[GGA-PBEsol] trigonal Hg6S3SeTe2 in P3m1, #156, lattice fixed to that of Cd6S3SeTe2: avg. NN distance rNN = 2.592 Å, mean distance d_avg of the 4 nearest atoms from the Hg site = 2.645 Å
[GGA-PBE] orthorhombic Hf2TiN3 in Immm, #71, (001)-plane biaxial strain: +0.8%: V/N = 11.2 Å³/atom
[r2SCAN+rVV10] tetragonal LiInO2 in I4_1/amd, #141, (001)-plane biaxial strain: +3%: E_strain = 13.58 meV per atom, mean in-plane stress (negative in compression) = 6.583 GPa
[GGA-PBE] monoclinic TiCo2PtSi4 in Pm, #6, -2% uniaxial strain parallel to [100]: lattice parameter a = 5.398 Å, lattice parameter b = 3.316 Å, unit-cell parameter c = 6.104 Å, volumetric mass density = 7.192 g/cm³, avg. NN distance rNN = 2.346 Å, minimum first-shell coordination distance d_min of Pt = 2.432 Å
[PET-OMat-S (machine-learned potential)] Rb2InScSe4 in I-42m: heat of formation = -1.18 eV per atom
[SevenNet-0 (machine-learned potential)] tetragonal Ba2ZrSnO6 in P4/mmm, #123: C44 = 80.86 GPa, VRH Poisson's ratio = 0.255, longitudinal wave velocity of the polycrystalline aggregate = 6.356 km s⁻¹, transverse wave speed cT in a polycrystalline solid = 3.647 km s⁻¹, elastic Debye temperature θD = 488.5 K
[PET-OMat-S+D3(BJ) (machine-learned potential)] trigonal ordered MoSe1.5Te0.5 in P3m1, #156, (0001)-plane biaxial strain: +0.75%: E_strain = 1.452 meV per atom, mean in-plane stress (negative in compression) = 1.472 GPa
[DFT-LDA] rhombohedral ordered Ga0.5Al0.5N in R-3m, #166, (0001)-plane biaxial strain: +1%: E_strain = 3.335 meV per atom, mean in-plane stress (negative in compression) = 6.676 GPa